Computed values

rev-vdW-DF2 run on MgGa2Te3Se (P1) (remark: doubtful: it includes the strain energy of another functional's geometry) finished: ΔHf = -0.53 eV atom⁻¹
optB88-vdW run on Al5 As2 Bi1 P2 (R3m) finished: min. optical phonon freq. at Γ (imag. as negative) = 36.76 cm^-1
DFT (PBEsol) run on Ge1 O4 Ti1 (Cc) finished: min. optical phonon freq. at Γ (imag. as negative) = 15.67 cm^-1, mean electronic dielectric constant ε∞ = 2.746, orientationally averaged refractive index in the long-wavelength limit = 1.657
N12 run on Ag2 Ba2 S2 Se1 (C2/m) finished: min. optical phonon freq. at Γ (imag. as negative) = 36.61 cm^-1
DFT (PBEsol) run on Au1 Ru2 Sc3 (P4/mmm) finished: ΔHf = -0.69 eV atom⁻¹
DFT (PBEsol) run on Cs2 Mg2 S4 Sr1 (C2/m) finished: volume per atom = 28.8 Å3/atom
DFT (PBEsol) run on Al1 Ga1 In2 S4 (C2) finished: average electron effective mass = 0.43 m0
r2SCAN meta-GGA run on In1 Sb1 Sn1 (P63mc) (remark: doubtful) finished: electronic DOS in a window of about ±0.2 eV centered on the Fermi energy = 0.374 states/eV per atom
r2SCAN meta-GGA run on Br6 Ca1 Na2 Sn1 (R3) finished: ε(0) = 11.0
r2SCAN meta-GGA run on Al1 As2 Ga3 Sb2 (Pmm2) finished: calculated minimum direct energy gap = 0.496 eV
r2SCAN meta-GGA run on C1 Ga1 Ta1 Ti1 (P-3m1), (0001) biaxial strain, ε = +1.5% finished: length of lattice vector a = 3.132 Å, c-axis length = 13.34 Å, mass density = 9.096 g/cm³, mean NN distance = 2.317 Å, smallest first-neighbour distance of tantalum = 2.180 Å, longest Ta–neighbour distance in the first coordination sphere = 2.180 Å
DFT (PBEsol) run on In1 Ir1 Mg1 Zr1 (F-43m) finished: bulk modulus K = 142 GPa